Computed values

Ga2Ta4C in C2/m, No. 12 was studied in r²SCAN, where its r2SCAN resistivity of a square wire of width 8 nm at room temperature equals 24.9 micro-ohm cm. alpha-FeBiO3 (temperature: 300) was studied in GGA-PBEsol, where its four-phonon scattering fraction for heat-carrying phonons at room temperature (BTE, PBEsol) equals 10.5 % and its thermal-conductivity-weighted median phonon mean free path Λ50 at room temperature (Boltzmann transport, PBEsol) equals 44.5 nm. Within r²SCAN, MoLaN3 in C2/c, No. 15 is found to have a modulus of rigidity of 38 GPa and an E of 100 GPa. Zn16RhLa2 in R3m, No. 160 was studied in linear response in r2SCAN, where its electron-phonon coupling constant equals 0.513. Within r²SCAN, ZnMg3O4 in Cm, No. 8 is found to have an aa component of the lattice thermal conductivity tensor at room temperature (BTE with r2SCAN force constants) of 31.83 W/(m·K), a κ_lat,b (300 K, BTE, r2SCAN) of 41.40 W/(m·K), a κph ∥ c (300 K, BTE, r2SCAN) of 30.68 W/(m·K), a MFP below which phonons contribute 50% of κ_lat at room temperature (r²SCAN, BTE) of 66.9 nm, a κL (avg., isotopically pure, 300 K, r2SCAN-BTE) of 37.07 W/(m·K) and a relative weight of four-phonon processes in the scattering of heat-conducting phonons at room temperature (r2SCAN Boltzmann transport) of 5.0 %. ScBiO4 in P21212, No. 18 was studied in HSE, where its calculated Eg^dir equals 2.32 eV, its mass per unit volume equals 7.04 g/cm3 and its E_compound − E_competing phases equals 67 meV/atom. Within r²SCAN, FePS in P21/c, No. 14 is found to have a magnetization M of 0.00 μB per atom. The (01-12) face of Ti3N2 in R-3c, No. 167 was studied in r²SCAN, where its vacuum work function equals 3.11 eV.